Computed values

Crystal & Symmetry & Case & Functional & Remark & Result \\
\hline
In2GaAl5As8 & Pm & Zn substituting for Al (site 5 of 5), 1 in 10 & DFT (LDA) & doubtful: it includes the strain energy of another functional's geometry & substitution energy 1.44 eV \\
ScTe & P4/nmm & neutral interstitial Te (Teᵢ), 32-atom cell, Sc-rich & PET-MAD-S 1.6 (machine-learned potential) & - & formation energy 3.99 eV \\
matlockite-type CeOCl & - & (100) surface, 6.0 Å film & DFT-PBEsol & - & surface energy 0.84 J/m2 \\
InAsS3 & - & neutral S vacancy (next to 1 As and 2 In) in a sheet, 20-atom cell & SCAN & doubtful & electron affinity 4.64 eV \\
Nb₅Mo₄Cu & P4/mmm & neutral vacancy on the Mo sublattice (V_{Mo}) (8-fold site), 40-atom cell, from the pure elements & SevenNet-0 (machine-learned potential) & - & formation energy 2.43 eV \\
SrCaMnO₄ & I4mm & neutral Mn antisite on the Sr site (Mn_{Sr}), 28-atom cell, from the pure elements & DFT-PBEsol & - & formation energy 4.66 eV \\
Hf₂TiSe₄Te₂ & C2/m & La at the Hf position (La_{Hf}), 1 in 6 & rev-vdW-DF2 & - & density of states within about 0.4 eV of the Fermi level 0.304 states/eV per atom \\
MnP-type ZrTe & - & (110) surface, 10.0 Å film & DFT-HSE06 & doubtful: it includes the strain energy of another functional's geometry & surface energy 1.19 J/m2 \\
Au₂BrI & P4₂cm & freestanding sheet, 2 layers & HSE06+D3(BJ) & doubtful & electron affinity 2.70 eV \\
Sr₂AuCu & P2₁/m & - & DFT-HSE06 & - & computed band gap 0.00 eV \\
TiNb₂Si₆ & C222 & As at the Si position (As_{Si}) (next to 4 Nb, 9 Si and 1 Ti), 1 in 24 & DFT-PBEsol & - & substitution energy 0.20 eV \\
Ca2Ni3ZnSi4 & C222 & Pd substituting for Ni (4-fold site), 1 in 9 & DFT-PBEsol & - & substitution energy -0.61 eV \\
ScIn₃Al₄N₈ & C2 & neutral Sc antisite on the In site (Sc_{In}) (site 2 of 2), 32-atom cell, from the pure elements & DFT-r2SCAN & - & formation energy -3.37 eV \\
NaHCN₂ & Pbcm & - & CAM-B3LYP & - & computed widest gap near the Fermi level 8.450 eV; computed gap between filled and empty levels 8.450 eV \\
HgZnO2 & R-3m & (11-20) surface, 4.8 Å film & r²SCAN+D4 & - & surface energy 0.69 J/m2 \\
HgZn₂Se₂Te & P3m1 & - & DFT-r2SCAN & - & formation energy -0.55 eV/atom \\
NiTaO₄ & I4₁md & (110) surface, 11.6 Å film & MACE-MPA-0 (machine-learned potential) & - & surface energy 0.82 J/m2 \\
BaSrGa₂Al₂ & P4mm & neutral vacancy on the Ga sublattice (V_{Ga}) (site 2 of 2), 24-atom cell & DFT-PBEsol & - & density of states within about 0.4 eV of the Fermi level 0.481 states/eV per atom \\
HfTi2SiC4 & P3m1 & (11-20) surface, 5.0 Å film & PET-MAD-S 1.6 (machine-learned potential) & - & surface energy 2.03 J/m2 \\
CaFeO₂Cl & C2/m & Sc at the Ca position (Sc_{Ca}), 1 in 6 & DFT-HSE06 & not the ground state & computed widest gap near the Fermi level 1.616 eV; net spin moment of the cell 29 μB; largest spin moment on one atom 4.176 μB \\
Zr2Ti2VN5 & R3m & S substituting for N (next to 3 V and 3 Zr), 1 in 20 & DFT-PBEsol & - & lattice constant a 3.085 Å; lattice constant c 37.80 Å; mean distance from the doped site to its 6 nearest neighbours 2.403 Å; change in volume per atom 2.692 % \\
BaN6 & P21/m & (010) surface, 10.8 Å film & DFT (LDA) & - & electron affinity 1.76 eV \\
Ge₂S₃Te & - & freestanding sheet & DFT-PBEsol & - & density of states within about 0.4 eV of the Fermi level 0.244 states/eV per atom \\
Li9NS3 & Pm-3m & Pb substituting for Li (8-fold site), 1 in 36 & DFT-r2SCAN & - & computed widest gap near the Fermi level 1.650 eV; computed gap between filled and empty levels 0.000 eV \\
MgMnSn & P4/nmm & - & DFT-r2SCAN & - & density of states within about 0.4 eV of the Fermi level 0.431 states/eV per atom; spin polarisation near the Fermi level -28.92 %; largest spin moment on one atom 4.063 μB \\
Fe3CoPt2Ni6 & Pm & - & DFT-r2SCAN & - & magnetic moment 1.31 μB/atom \\
CaScPt₂Al & I4̄m2 & (100) surface, 6.2 Å film & HSEsol & doubtful: it includes the strain energy of another functional's geometry & surface energy 1.27 J/m2 \\
BaCu₂GaSe₄ & I4̄2m & neutral Ga antisite on the Se site (Ga_{Se}), 32-atom cell, from the pure elements & DFT-r2SCAN & - & formation energy 1.84 eV \\
Cu3Au-type Pt₃Sn & - & Li at the Sn position (Li_{Sn}), 1 in 8 & DFT-HSE06 & - & density of states within about 0.4 eV of the Fermi level 0.367 states/eV per atom \\
AgCu₄Al₃ & Pmma & Au at the Ag position (Au_{Ag}), 1 in 4 & DFT-PBEsol & - & density of states within about 0.4 eV of the Fermi level 0.233 states/eV per atom \\
Nb₃WMo₂Co₇ & R3m & Ti at the Mo position (Ti_{Mo}) (8-fold site), 1 in 8 & DFT-PBEsol & doubtful: the average over energy may be far from the value at the Fermi level itself, and can even change the other way & density of states within about 0.4 eV of the Fermi level 1.253 states/eV per atom \\
CdHgZn₂S₃Se & Cm & - & DFT-HSE06 & - & density 5.458 g/cm³; mean distance to the nearest neighbour 2.418 Å; lattice constant a 14.98 Å; lattice constant b 4.041 Å; lattice constant c 7.031 Å; β of the conventional cell 117.8 ° \\